First-principles data

formula; symmetry; theory; result
C4H14F4N2O2V; #2; r2SCAN+rVV10; "elastic stiffness constant C45 -1.1 GPa; elastic stiffness constant C46 0.9 GPa; elastic stiffness constant C56 -0.4 GPa"
ZrMoCr4; F-43m; DFT (r2SCAN); "imaginary part of the interband dielectric function at 3 eV 24; imaginary part of the interband dielectric function at 5 eV 13"
CaGe(BO3)2; R-3; DFT (r2SCAN); "electron effective mass in the ab plane 1.0 m_e; effective mass of electrons along the crystallographic c axis 3.9 m_e"
CuNbF6; #163; DFT (r2SCAN); "number of 3d electrons per copper atom in filled states 9.7; barycentre of the filled part of the Cu 3d band referenced to the valence band edge E_v -0.50 eV; number of 4d electrons per niobium atom in filled states 2.3; barycentre of the filled part of the Nb 4d band referenced to the valence band edge E_v -7.72 eV; number of 2p electrons per fluorine atom in filled states 5.5; barycentre of the filled part of the F 2p band referenced to the valence band edge E_v -6.56 eV"
SrYAuS3; #63; DFT (r2SCAN); "elastic stiffness constant C11 128 GPa; elastic stiffness constant C12 42.7 GPa; elastic stiffness constant C13 29.7 GPa; elastic stiffness constant C22 92.9 GPa; elastic stiffness constant C23 36.1 GPa; elastic stiffness constant C33 103 GPa"
Ca2MgAg3Al4; #115; DFT (r2SCAN); "mean atoms-in-molecules (AIM) basin volume for Ca 14.9 Å^3; mean atoms-in-molecules (AIM) basin volume for Mg 7.5 Å^3; mean atoms-in-molecules (AIM) basin volume for Ag 32.1 Å^3; mean atoms-in-molecules (AIM) basin volume for Al 19.5 Å^3"
BaSO3 (barium sulphite); #11; DFT (r2SCAN); V/N 16.4 Å^3/atom
CaScPt2Ga4; Amm2; DFT (r2SCAN); "unscreened plasma frequency 4.67 eV; r.m.s. Fermi speed 5.85 ×10⁵ m/s; ρ_0λ product 14.1 ×10⁻¹⁶ Ω m²; lowest free-carrier plasma energy 4.09 eV; highest plasma frequency ω_p in any direction 5.48 eV; resistivity scaling figure of merit ρλ for the best axis 10.5 ×10⁻¹⁶ Ω m²"
Cs3TiF7; #127; DFT (r2SCAN); "Ti-site V_zz 0.60 ×10²¹ V/m²; asymmetry parameter of the electric field gradient at Ti 0.23; magnitude of e²qQ/h at the Ti site 3.59 MHz; position of the highest-frequency peak in the titanium NQR spectrum 0.765 MHz"
La3PdCu3; Imm2; DFT (r2SCAN); "elastic stiffness constant C44 13.1 GPa; elastic stiffness constant C55 10.0 GPa; elastic stiffness constant C66 19.3 GPa"
Y3Ru2Ir; #123; DFT (r2SCAN); "C_abs/V of a small sphere in water (400–700 nm) 21 μm²/μm³; C_abs/V of a small sphere in water (700–1350 nm) 7.3 μm²/μm³"
CrSnF4; #15; r2SCAN+U; "E_above_hull 159 meV/atom; density 4.67 g cm⁻³; formation energy with SOC -2.469 eV per atom"